Simulation summary

[DFT (PBEsol)] RbHgBiBr6 in P312 (remark: doubtful): m_h* (harmonic average over directions) = 2.869 m_0
[r2SCAN+D3(BJ)] Sn₃TeSe₈ in No. 166, shear strain of +2.25% between the [11-20] and [0001] directions: wavenumber of the lowest-lying optical phonon at the Brillouin zone centre (negative if imaginary) = 55.70 cm-1
[HISS] TiMo₂TaSi₄ in No. 25: elastic-constant Debye temperature T_D = 483.8 K
[AM05] RbK₃N₄F₂ in No. 8: density of states within about 0.2 eV of the Fermi energy = 0.483 states/eV per atom